Calculated properties

- ordered BaSe0.25Te0.75 in Pmmm: PET-MAD-S 1.6 (machine-learned potential) bulk modulus 32 GPa
- cesium lanthanum silver bromide Cs2LaAgBr6 in Fm-3m: GGA-PBEsol bulk modulus 25 GPa
- Mg2Zn4Se5Te in P3: HSE bulk modulus 54 GPa
- PbCdSn2Se4 in C2/m: PET-OMat-S (machine-learned potential) bulk modulus 46 GPa
- BaCaBiPO6 in R3: GGA-PBEsol bulk modulus 136 GPa
- Rb3OI in Pm-3m: GGA-PBEsol bulk modulus 18 GPa
- Hg4Cd3Se2Te5 in R3m: GGA-PBEsol bulk modulus 44 GPa
- ordered In0.75Ga0.25Sb in R3m: PET-OMat-S (machine-learned potential) bulk modulus 38 GPa